First-principles data

| Formula | Symmetry | Case | Theory | Minimum interatomic distance r_min for Pt-Pt pairs [angstrom] | Closest Pt···Al contact [angstrom] | Minimum interatomic distance r_min for Al-Al pairs [angstrom] |
|---|---|---|---|---|---|---|
| Pt-Al compound PtAl | P213 | random substitution of platinum by aluminum, 6.2 per 100 lattice sites, or 12% of the Pt sites | DFT (PBEsol) | 2.86 | 2.48 | 2.62 |
| Pt2Al3 | P-3m1 | randomly placed Al atoms on Pt sites, 6.0 per 100 lattice sites, or 15% of the Pt sites | DFT (PBEsol) | 2.90 | 2.41 | 2.52 |